amorphous In-Zn-O with In:Zn = 5:1, In atom (bonded to 5 O; 2.98 Å from the defect) at an O vacancy holding two H (charge 0; as two H on metals; the missing O was bonded to 2 In and 1 Zn; nearest metals Zn at 1.9 Å, In at 2.2 Å, In at 2.4 Å, Zn at 3.2 Å and In at 3.4 Å) | DFT-r2SCAN (remark: such values missed their lab check, which had only other elements; a learned potential made the glass; the structure isn't a minimum in HSE06) | QCC C_Q for In-115 269 MHz | EFG tensor asymmetry 0.41
elemental silicon-I, Al-Zn pair (Al_Si–Zn_Si), total magnetization (μB): 1 for q = 0, 0 for q = -1 | DFT-HSE06 (remark: such barriers missed their lab check, and real ones can be far lower) | ΔEb for h⁺ capture (Marcus), initial charge state -1 0.08 eV
isolated Al2O3(001) slab of 6 cation layers built from the θ phase (C2/m), indices based on a 11.8 × 2.9 × 5.6 Å unit cell, 2×1 supercell, coverage of 5 H2O per 34 Å² on each side | r²SCAN+rVV10 (remark: this method missed its lab check) | ΔE per adsorbed H2O with respect to the clean film (negative when adsorption is favored) -1.502 eV
third TS of the Si-N hydrolysis of SiF3-N(SiH3)2 (Si3N4 cluster model) in water, 6 further explicit waters, in pure water, associative path; at this point: H transfer | ωB97M-V/SMD//B3LYP-D4 | Si-N WBO (bond to leaving group) 0.58 | IAO partial charge of the central Si 1.96 e | intrinsic atomic orbital (IAO) charge of the departing nitrogen -1.21 e
Ga2O3 in the amorphous state, O atom (bonded to 3 Ga; 2.36 Å from the defect) at an O vacancy (charge +2; the missing O was bonded to 3 Ga; nearest metals Ga at 1.9 Å, Ga at 2.1 Å, Ga at 2.4 Å, Ga at 3.5 Å and Ga at 3.5 Å) | HSE06 on r²SCAN geometries (remark: such values missed their lab check; a learned potential made the glass) | ¹⁷O quadrupolar coupling constant C_Q -4.19 MHz
cubic ordered Ga0.25Al0.75P in No. 215, W substitutional on Ga (W_Ga), atomically ordered alloy | G₀W₀@r²SCAN + r²SCAN relaxation energies (remark: spin-orbit coupling matters here, and is left out; less sure for a partly filled d or f shell; not converged with the cell's size; not checked against measurements) | (0/−) defect level above the top of the valence band 2.40 eV
clean AlN(10-10) surface, ordered monolayer of the carboxylic acid C19H38O2 (R-COOH → RCOO* + H*, R = octadecyl, H* on a surface anion), grafting density 4.32 molecules/nm², 2 per simulation cell | r²SCAN+rVV10 on rev-vdW-DF2 geometries (remark: this kind of calculation missed its lab check; such changes were mostly too negative) | coating-induced vacuum level shift without band bending -0.62 eV
InAl3P4 in P-43m, interstitial B, an ordered alloy, with the pure elements as reservoirs | r²SCAN with HSE06 band edges (remark: a lower state may be missing; not checked against measurements) | defect formation enthalpy with the Fermi energy at midgap 3.45 eV | most stable charge state with the Fermi level at midgap 1 e
monoclinic ZrO2 in P21/c, Ge on Zr's site next to Ta on Zr's site, charge +1 | DFT-r2SCAN | Bader charge of one Zr atom 4.4 Å from the defect center 2.67 e
HfO2/Si(001) stack, added O atom (bonded to 1 H at 0.99 Å and 1 Si at 1.64 Å with an angle of 115°; 0.8 Å into the amorphous HfO2 from the interface) at a Si dangling bond (backed by three Si) with added OH (charge 0; 0.5 Å into the amorphous HfO2 from the interface) in a stack | r²SCAN ΔSCF on HSE06 geometries (remark: atoms' shifts narrowly missed their lab check; one small model of the interface) | EB − ⟨EB⟩ for O 1s (average taken inside the amorphous HfO2 without the defect) 0.78 eV
I-doped ZnSe (F-43m, 3.4×10²⁰ cm⁻³, 1.56% of Se sites substituted), neutral dopants arranged periodically, fixed undoped r2SCAN cell, without spin-orbit interaction | LAK on r²SCAN geometries (remark: not checked against measurements) | EF − EC (rigid-band approximation, undoped host at the same electron concentration) 0.802 eV | rigid-band density of states at the Fermi level of the undoped host at the same electron concentration 9.2e+20 per eV per cm³
InP in F-43m, Cu on In's site at the P core of the 30° Shockley partial, Burgers vector 1/6⟨112⟩, line along ⟨110⟩, glide plane (111), core structure: glide set, with its core atoms paired along the line, one defect per 16.7 Å of line | HSE06 on r²SCAN geometries (remark: not checked against measurements) | equilibrium charge state q at the dislocation core for EF = E_VBM + Eg/2 -1 e | lowest-formation-energy charge state in the bulk crystal, EF at midgap -2 e | (0/-1) transition level above the bulk valence band maximum for the defect in bulk material 0.21 eV | (-1/-2) transition level above the bulk valence band maximum for the defect in bulk material 0.65 eV
amorphous In-Zn-O with In:Zn = 1:5, O atom (bonded to 1 In and 3 Zn; 2.93 Å from the defect) at an O vacancy holding two H (charge 0; as two H on metals; the missing O was bonded to 2 In and 2 Zn; nearest metals Zn at 2.1 Å, Zn at 2.1 Å, In at 2.2 Å, In at 2.8 Å and Zn at 3.2 Å) | LAK on r²SCAN geometries (remark: such values missed their lab check; a learned potential made the glass) | ¹⁷O quadrupolar coupling constant C_Q -3.09 MHz
gaseous Co(CH3)(CO)3 | ωB97M-V//ωB97X-D3(BJ) | triplet energy relative to the singlet state 3.8 kJ mol⁻¹
Si2N2O in the amorphous state, reaction Si-O + H2S → Si-SH + H-O of one molecule with one Si-O bond, site-averaged over 3 representative bonds | r²SCAN on r²SCAN+rVV10 geometries (remark: barely checked against measurements; a learned potential made the glass; probably about 0.2 eV too low, to judge by coupled cluster on molecules; at some sites the attacked bond doesn't fully break; at some sites a higher saddle may lie on the way) | E(TS) − E(free molecule) − E(empty glass) 4.02 eV
(10-14) MnCl2 surface, reaction Mn* + 2 Cl* + CH3COOH(g) → Mn vacancy + MnCl(CH3COO)(g) + HCl(g) at a top Mn atom (originally bonded to 5 Cl), 1.58 nm^2 surface supercell | rev-vdW-DF2//r²SCAN+rVV10 (remark: r2SCAN+rVV10 missed its lab check on which materials etch) | overall ΔE per removed atom 2.51 eV
OH-terminated α-cristobalite SiO2(101) with 4.9 single Si-OH groups per nm², band of the Si-O stretch of O bonded to Hf and Si (mixed with the Hf-O stretch of O bonded to Hf and Si; motion of the slab's own bonds; one mode per cell) at the reacting site after the step O-Hf(C5H5)(OH)2* + H2O → O-Hf(OH)3* + CpH (earlier: HfCp(NMe2)3 binds at O-H and loses NMe2 as HNMe2, then H2O replaces the grafted group's NMe2 with OH, releasing HNMe2 (twice)), supercell cross-section 1.6 nm² | DFT-PBEsol (remark: such values missed their lab check in r2SCAN+rVV10; the product may have lower forms) | harmonic vibrational frequency 1038 1/cm
clean Rh(111) surface, band of the umbrella of CH3 bonded to In (2 modes per cell) at the reacting site after the step InMe3 → InMe2* + Me*, supercell cross-section 1.0 nm² | rev-vdW-DF2 (remark: not checked against measurements; the product may have lower forms) | absolute IR intensity A per cell (E-field perpendicular to the surface) 18 km/mol
zircon (ZrSiO4), Ru interstitial defect (Ru_i) | DD-RSH-CAM (remark: a lower state may be missing; a charge may not be stable; the carriers may be the host's own; a further charge may be stable; this method missed its lab check) | lowest value of q among the stable charge states -4 e
MoSi2 in I4/mmm, dissolved Co, rich limits set by the pure elements or spontaneous vacancies, ignoring other compounds | PBEsol on r²SCAN geometries (remark: the same calculation in r2SCAN missed its lab check; may not be converged with the cell's size; this route is in doubt) | equilibrium activation energy Q for diffusion via Mo vacancies in the Mo-rich limit, measured from its lowest-energy site 10.03 eV | Mo-rich equilibrium activation enthalpy of diffusion via V_Si, with its most stable site as the zero of energy 2.24 eV | Si-rich equilibrium activation enthalpy of diffusion via V_Mo, with its most stable site as the zero of energy 7.84 eV | equilibrium activation energy Q for diffusion via Si vacancies in the Si-rich limit, measured from its lowest-energy site 5.46 eV
F segregant at the Σ11 (113)[1-10] STGB in fcc Al, 1 solute atom per 0.93 nm² | DFT-PBEsol (remark: only its sign in r2SCAN was checked against measurements) | change in ideal work of separation per segregant atom, Rice-Wang thermodynamic model, segregant at its most favourable site on either fracture surface (negative if embrittling) -1.48 eV
Si on In's site near the interface of amorphous HfO2 on amorphous In3GaZn2O8, 0.4 Å into the amorphous In3GaZn2O8 from interface 2, at a site bonded to 6 O | TASK (remark: one site in one model; shallow levels aren't counted; includes a wider rearrangement of the stack) | stable defect charge from VBM to CBM of amorphous In3GaZn2O8 1 e
cubic ScAl in No. 221, vacancy-mediated migration of Ag, substitutional on the Sc site, paired with V_Sc | PBEsol on r²SCAN geometries (remark: not checked against measurements) | Eb(solute–vacancy), with Eb > 0 for attraction 0.09 eV
amorphous InGaZnO4 with 6.9 OH/nm², band of the bend of OH bonded to Ga and In (the higher in wavenumber of 2 such; one mode per cell) at the reacting site after the step O-Si(SiCl3)Cl2* + H2O → O-Si(SiCl3)Cl(OH)* + HCl (earlier: Si2Cl6 binds at O-H and loses Cl as HCl; SiCl3 = trichlorosilyl), supercell cross-section 1.2 nm² | rev-vdW-DF2 (remark: not checked against measurements; one small patch, and a learned potential made the glass; the product may have lower forms) | absolute IR intensity A per cell (E-field perpendicular to the surface) 2.3 km/mol
monoclinic tungstic oxide (WO3) in No. 14, Pt substitutional on W (Pt_W), under the most favourable growth conditions for the dopant, Δμ_Pt = 0 eV and Δμ_W = -5.96 eV relative to the elemental phases | r²SCAN with HSE06 band edges (remark: not checked against measurements) | defect formation enthalpy with the Fermi energy at midgap 3.61 eV
gas-phase EI fragmentation pathway Mn(O2CH)2 + e⁻ → [Mn(O2CH)]⁺ + O2CH + 2e⁻ | CCSD(T)//ωB97X-D3(BJ) (remark: not checked against measurements) | reaction threshold energy from thermochemistry at 0 K 12.42 eV
the aqueous cleavage of the Si-O bond of SiF-O at a corner of the prism Si6O9, on the edge between its two triangles, whose other corners bear H (a cluster model of SiO2) by HF, 3 further explicit waters, etchant at 1 mol/L, associative path | ωB97M-V/C-PCM//B3LYP-D4 (remark: this method missed its lab check) | Gibbs energy of activation at 25 °C taken as the largest increase from the reactants or any preceding minimum 66.5 kJ mol⁻¹ | decadic logarithm of the Eyring–Polanyi rate per bond in s⁻¹ at 25 °C with etchant at 1 mol dm⁻³ 1.1
bare RuAl(110), O atom (bonded to C, and to Ru of the surface; one of 2 alike) of intact adsorbed dicobalt hexacarbonyl tert-butylacetylene, coverage 1.00 per nm² | r²SCAN on r²SCAN+rVV10 geometries (remark: partly dissociated, with a bond stretched by over 18%; at best metastable, as a reacted form is lower) | Q_Bader of O (ground state) -1.13 e | Bader atomic charge q(O) in the core-hole final state, hole charge counted -0.76 e | extra electrons in the adsorbate's Bader volumes with the core hole relative to the ground state (overestimate of charge transfer) 0.92 | peak-to-peak variation of the initial-state oxygen 1s shift among like atoms 0.05 eV
α-quartz germanium oxide, Y substitutional on Ge (Y_Ge), charge +1, spin 1, about C1 symmetry, nucleus: Y with 7 O at 2.01 to 2.87 Å, part of the defect, 3.27 Å from the atom with the most spin | DFT-HSE06 (remark: a lower, rearranged state exists; the ground state is unsure) | net spin within the atom's Voronoi cell -0.008 electrons | l = 0 projected spin population in the atom's PAW sphere -0.001 electrons | PAW-sphere p spin population of the atom -0.004 electrons | integrated d spin density inside the atomic PAW sphere -0.009 electrons
the gas-phase reaction Cu(hfac)(PH3) → Cu(hfac) + PH3, hfac: hexafluoroacetylacetonato | a collision-limit estimate on CCSD(T)//PBE0-D3(BJ) (remark: not checked against measurements) | log10 of an upper bound on the high-pressure rate constant in s⁻¹ at 200 °C 1.0 | log10 of an upper bound on the high-pressure rate constant in s⁻¹ at 300 °C 3.8 | log10 of an upper bound on the high-pressure rate constant in s⁻¹ at 400 °C 5.8
cubic copper (Cu) in No. 225, substitutional Co-Cl pair (both on Cu sites), 108-site cell, d_pair = 4.39 Å, site-to-site distance 4.37 Å, 2 host neighbors in common | RPBE on rescaled r²SCAN geometries (remark: the same calculation in r2SCAN missed its lab check on indium's pairs in Cu and Ag) | Eb (positive if bound) 0.034 eV
SiH3Cl adsorbed on Si-terminated NbSi2(10-12) precovered with 16.3 F per nm², 1.53 nm² cell | rev-vdW-DF2 (remark: the surface itself rearranges; an adsorbed state may be short-lived; it may split as it lands; the layer has a lower arrangement that the search missed; may include a further rebuilding of the surface) | Bader charge on the adsorbate (net) 0.04 e | adsorbate-induced work function change -0.19 eV | highest harmonic vibrational frequency of the adsorbate 2205 1/cm